Calculated properties

According to PBEsol on rescaled r²SCAN geometries, helium at an interstitial site in wolfram [Pm-3n, No. 223] (under 1 bar of He, if no compound forms) (remark: not checked against measurements) has a log10 of the helium solubility (atoms per host atom) at 100 °C of -79.5, a log10 of the helium solubility (atoms per host atom) at 400 °C of -46.6 and a log10 of the helium solubility (atoms per host atom) at 800 °C of -31.2.

According to r²SCAN+rVV10 on rescaled r²SCAN geometries, helium at an interstitial site in cobalt disilicide [Fm-3m, No. 225] (under 1 bar of He, if no compound forms) (remark: not checked against measurements) has a log10 of the helium solubility (atoms per host atom) at 100 °C of -35.0, a log10 of the helium solubility (atoms per host atom) at 400 °C of -22.6 and a log10 of the helium solubility (atoms per host atom) at 800 °C of -16.8.

According to r²SCAN on rescaled RPBE geometries, helium at an interstitial site in cobalt metal [Fm-3m, No. 225] (ferromagnetic, under 1 bar of He, if no compound forms) (remark: not checked against measurements; this functional tends to overestimate metals' moments) has a log10 of the helium solubility (atoms per host atom) at 100 °C of -74.2, a log10 of the helium solubility (atoms per host atom) at 400 °C of -43.7 and a log10 of the helium solubility (atoms per host atom) at 800 °C of -29.6.

According to r2SCAN, interstitial He in Ta [Im-3m] (under 1 bar of He, if no compound forms) (remark: not checked against measurements) has a log10 of the helium solubility (atoms per host atom) at 100 °C of -51.7, a log10 of the helium solubility (atoms per host atom) at 400 °C of -31.1 and a log10 of the helium solubility (atoms per host atom) at 800 °C of -21.5.